Formula & Symmetry & Theory & Asymmetry η of the gradient at Ti & Quadrupole coupling of ⁴⁹Ti [MHz] \\
\hline
Ti3PdO & Pm-3m & r2SCAN+rVV10 & 0.00 & 9.30 \\